Calculated properties

LaAuZn2 in F-43m was studied in r²SCAN, where its mean La Bader volume equals 20.7 Å^3, its mean Au Bader volume equals 26.2 Å^3 and its mean Zn Bader volume equals 18.7 Å^3.

Within r2SCAN+rVV10, Sr2ZnSbAs in Cmc21 is found to have a mean Sr Bader volume of 20.6 Å^3, a mean Zn Bader volume of 19.8 Å^3, a mean Sb Bader volume of 48.4 Å^3 and a mean As Bader volume of 38.9 Å^3.

intermetallic Pt₄Cu₅Ag in Pmmm, orthorhombic was studied in r²SCAN, where its mean Pt Bader volume equals 17.1 Å^3, its mean Cu Bader volume equals 10.5 Å^3 and its mean Ag Bader volume equals 15.8 Å^3.

Within r2SCAN+rVV10, Fr2VSe3 in Cmcm is found to have a mean Fr Bader volume of 42.8 Å^3, a mean V Bader volume of 10.9 Å^3 and a mean Se Bader volume of 37.5 Å^3.

Rb₂AuSb (rubidium gold antimonide) in Cmcm, orthorhombic was studied in r2SCAN+rVV10, where its mean Rb Bader volume equals 30.9 Å^3, its mean Au Bader volume equals 36.8 Å^3 and its mean Sb Bader volume equals 47.6 Å^3.

Within r²SCAN, Ag₄Au₈Sb (silver gold antimonide) in Pmm2, orthorhombic is found to have a mean Ag Bader volume of 16.2 Å^3, a mean Au Bader volume of 19.2 Å^3 and a mean Sb Bader volume of 26.8 Å^3.

intermetallic Ba₂Pd₂Ga in Fdd2, orthorhombic was studied in r²SCAN, where its mean Ba Bader volume equals 28.1 Å^3, its mean Pd Bader volume equals 26.7 Å^3 and its mean Ga Bader volume equals 24.2 Å^3.

Mg₄(CN₂)N₂ in Pnma, orthorhombic was studied in r²SCAN, where its mean Mg Bader volume equals 5.2 Å^3, its mean C Bader volume equals 6.0 Å^3 and its mean N Bader volume equals 18.4 Å^3.

intermetallic SrNi₂In in Pmma, orthorhombic was studied in r²SCAN, where its mean Sr Bader volume equals 19.1 Å^3, its mean Ni Bader volume equals 15.4 Å^3 and its mean In Bader volume equals 29.8 Å^3.

ordered Na₀.₅Li₀.₅GeF₃ in C2/c, monoclinic was studied in r²SCAN, where its mean Na Bader volume equals 8.9 Å^3, its mean Li Bader volume equals 3.1 Å^3, its mean Ge Bader volume equals 20.9 Å^3 and its mean F Bader volume equals 17.2 Å^3.

Within r2SCAN+rVV10, ordered TlIn₀.₅Ga₀.₅Br₂ in P2/m, monoclinic is found to have a mean Tl Bader volume of 32.7 Å^3, a mean In Bader volume of 30.5 Å^3, a mean Ga Bader volume of 25.3 Å^3 and a mean Br Bader volume of 38.2 Å^3.

Within r²SCAN, intermetallic La₂Ag₃Zn in Pmm2, orthorhombic is found to have a mean La Bader volume of 23.7 Å^3, a mean Ag Bader volume of 25.5 Å^3 and a mean Zn Bader volume of 21.4 Å^3.

K₃CeU₂Te₆ (potassium cerium uranium telluride) in C2/m, monoclinic was studied in r2SCAN+rVV10, where its mean K Bader volume equals 22.4 Å^3, its mean Ce Bader volume equals 23.1 Å^3, its mean U Bader volume equals 24.7 Å^3 and its mean Te Bader volume equals 51.2 Å^3.

Rh2Zn in C2/m was studied in r²SCAN, where its mean Rh Bader volume equals 15.0 Å^3 and its mean Zn Bader volume equals 10.8 Å^3.

Within r²SCAN, intermetallic Zn₃Ga₄ in R3̄, rhombohedral is found to have a mean Zn Bader volume of 15.6 Å^3 and a mean Ga Bader volume of 17.7 Å^3.

Within r2SCAN+rVV10, Fr₂BiCuCl₆ (francium bismuth copper chloride) in Fm3̄m, cubic is found to have a mean Fr Bader volume of 39.6 Å^3, a mean Bi Bader volume of 20.5 Å^3, a mean Cu Bader volume of 11.9 Å^3 and a mean Cl Bader volume of 29.2 Å^3.

Within r²SCAN, Sr2Pt4InGe3 in P-4m2 is found to have a mean Sr Bader volume of 17.9 Å^3, a mean Pt Bader volume of 24.9 Å^3, a mean In Bader volume of 18.4 Å^3 and a mean Ge Bader volume of 17.0 Å^3.

Within r²SCAN, MgFeGe (magnesium iron germanide) in P4/nmm, tetragonal is found to have a mean Mg Bader volume of 6.2 Å^3, a mean Fe Bader volume of 14.0 Å^3 and a mean Ge Bader volume of 27.9 Å^3.

Within r2SCAN+U+rVV10, GdBiCuO₄ (gadolinium bismuth copper oxide) in I4mm, tetragonal is found to have a mean Gd Bader volume of 13.7 Å^3, a mean Bi Bader volume of 18.0 Å^3, a mean Cu Bader volume of 11.7 Å^3 and a mean O Bader volume of 12.5 Å^3.

Mg₂IrB₆ (magnesium iridium boride) in Pbam, orthorhombic was studied in r²SCAN, where its mean Mg Bader volume equals 5.0 Å^3, its mean Ir Bader volume equals 17.1 Å^3 and its mean B Bader volume equals 9.6 Å^3.

intermetallic NbMnFeGa in F4̄3m, cubic was studied in r²SCAN, where its mean Nb Bader volume equals 15.4 Å^3, its mean Mn Bader volume equals 13.0 Å^3, its mean Fe Bader volume equals 13.6 Å^3 and its mean Ga Bader volume equals 15.5 Å^3.

intermetallic Nb₄Pt in C2/m, monoclinic was studied in r²SCAN, where its mean Nb Bader volume equals 16.2 Å^3 and its mean Pt Bader volume equals 21.4 Å^3.

NbVO₄ (niobium vanadium oxide) in P2/c, monoclinic was studied in r2SCAN+U, where its mean Nb Bader volume equals 9.1 Å^3, its mean V Bader volume equals 7.9 Å^3 and its mean O Bader volume equals 12.1 Å^3.

Within r²SCAN, YbClF in P4/nmm, tetragonal is found to have a mean Yb Bader volume of 14.8 Å^3, a mean Cl Bader volume of 24.9 Å^3 and a mean F Bader volume of 11.8 Å^3.